{"compound": "Be1 In2 S4", "space_group": "I-42m", "method": "the Bethe-Salpeter equation for an X-ray absorption spectrum (on r2SCAN's bands)", "BSE absorption cross-section at the first Be K-edge peak [Mb]": 8.00}